Crystal & Space group & Functional & Average volume per atom [A^3/atom] \\
\hline
VOSe & C2/m, monoclinic & r2SCAN+rVV10 & 15.7 \\